DFT results

hybrid DFT (HSE06) predicts that substitutional Ge on the Si site (Ge_Si) (site 3 of 4) in monoclinic silica (P21/c, No. 14) (on 1 of 16 sublattice sites) has a substitution energy E_sub of 3.89 eV.
SevenNet-0 (machine-learned potential) gives substitutional Fe on the Ti site (Fe_Ti) (8-fold site) in hexagonal Ti5Ge3 (P63/mcm, No. 193) (on 1 of 20 sublattice sites) a substitution energy E_sub of 1.01 eV.
DFT (r2SCAN) gives substitutional Br on the Se site (Br_Se) (next to 2 Hf and 1 Te) in a sheet of HfTeSe4 (on 1 of 24 sublattice sites) (remark: doubtful) a substitution energy E_sub of 0.10 eV.
DFT (r2SCAN) predicts that substitutional Ir on the Rh site (Ir_Rh) in tetragonal Rh2ZnGe (P4/mmm, No. 123) (on 1 of 16 sublattice sites) has a substitution energy E_sub of 0.62 eV.
MACE-MPA-0 (machine-learned potential) gives Zn substituting for Al (site 2 of 2) in BaAl4O7 (C2/c) (1 in 8) a substitution energy E_sub of 5.26 eV.
DFT (r2SCAN) predicts that substitutional Fe on the Ni site (Fe_Ni) in tetragonal Ru4NiAl5 (P4/mmm, No. 123) (on 1 of 4 sublattice sites) has a substitution energy E_sub of 0.83 eV.
r²SCAN+rVV10 predicts that substitutional Pt on the Pd site (Pt_Pd) in tetragonal Nb2MnPd (P4/mmm, No. 123) (on 1 of 8 sublattice sites) has a substitution energy E_sub of -0.69 eV.
DFT (PBEsol) predicts that substitutional Te on the Pb site (Te_Pb) (3-fold site) in minium (lead(II,IV) oxide) (on 1 of 12 sublattice sites) has a substitution energy E_sub of 0.56 eV.
PET-OMAD-S+D3(BJ) (machine-learned potential) gives substitutional As on the S site (As_S) in zinc-blende cadmium sulphide (F-43m, No. 216) (on 1 of 16 sublattice sites) a substitution energy E_sub of 2.46 eV.
DFT (PBEsol) predicts that V substituting for Ni in NiTa2O6 (P42/mnm) (1 in 4) has a substitution energy E_sub of -2.99 eV.
PET-OMat-S (machine-learned potential) gives substitutional Nb on the W site (Nb_W) (next to 12 V and 2 W) in orthorhombic V13W3 (Amm2, No. 38) (on 1 of 6 sublattice sites) a substitution energy E_sub of 0.47 eV.
DFT (r2SCAN) predicts that substitutional Pt on the Ir site (Pt_Ir) (site 1 of 2) in hexagonal BaIr (P63/mmc, No. 194) (on 1 of 16 sublattice sites) has a substitution energy E_sub of -1.20 eV.
PET-OMat-S (machine-learned potential) predicts that substitutional Zr on the Mo site (Zr_Mo) in rhombohedral MoAl5 (R-3c, No. 167) (on 1 of 8 sublattice sites) has a substitution energy E_sub of 0.26 eV.
PBEsol+D3(BJ) predicts that substitutional Ga on the Se site (Ga_Se) (site 1 of 2) in triclinic selenium disulfide (P1, No. 1) (on 1 of 12 sublattice sites) (remark: doubtful: it includes the strain energy of another functional's geometry) has a substitution energy E_sub of 0.20 eV.
PET-MAD-S 1.6 (machine-learned potential) predicts that Al substituting for Ga in Ir2Ni5Ga (Fmmm) (1 in 4) has a substitution energy E_sub of -0.56 eV.
DFT (r2SCAN) gives substitutional Bi on the S site (Bi_S) (site 3 of 3) in enargite-type Cu3SbS4 (on 1 of 16 sublattice sites) a substitution energy E_sub of 1.45 eV.